Calculated properties

When holes in HfTi2N4 in Cmcm is calculated with HSE06 with spin–orbit coupling, the thermoelectric power at 900 K and a carrier density of 1e+18 cm⁻³ is -11 μV K⁻¹, the thermoelectric power at 900 K and a carrier density of 1e+19 cm⁻³ is -8 μV K⁻¹, the thermoelectric power at 900 K and a carrier density of 1e+20 cm⁻³ is 24 μV K⁻¹ and the thermoelectric power at 900 K and a carrier density of 1e+21 cm⁻³ is 86 μV K⁻¹.

When electrons in Ca2LuNbO6 in P21/c, No. 14 is calculated with r2SCAN with spin–orbit coupling, the thermoelectric power at 900 K and a carrier density of 1e+18 cm⁻³ is -780 μV K⁻¹, the thermoelectric power at 900 K and a carrier density of 1e+19 cm⁻³ is -582 μV K⁻¹, the thermoelectric power at 900 K and a carrier density of 1e+20 cm⁻³ is -386 μV K⁻¹ and the thermoelectric power at 900 K and a carrier density of 1e+21 cm⁻³ is -198 μV K⁻¹.

When holes in scheelite-type yttrium orthovanadate is calculated with HSE06 with spin–orbit coupling, the thermoelectric power at 900 K and a carrier density of 1e+18 cm⁻³ is 856 μV K⁻¹, the thermoelectric power at 900 K and a carrier density of 1e+19 cm⁻³ is 657 μV K⁻¹, the thermoelectric power at 900 K and a carrier density of 1e+20 cm⁻³ is 459 μV K⁻¹ and the thermoelectric power at 900 K and a carrier density of 1e+21 cm⁻³ is 262 μV K⁻¹.

When electrons in ordered Cd0.25Zn0.75Se in P-4m2, No. 115 is calculated with HSE06 with spin–orbit coupling, the thermoelectric power at 900 K and a carrier density of 1e+18 cm⁻³ is -382 μV K⁻¹, the thermoelectric power at 900 K and a carrier density of 1e+19 cm⁻³ is -195 μV K⁻¹ and the thermoelectric power at 900 K and a carrier density of 1e+20 cm⁻³ is -66 μV K⁻¹.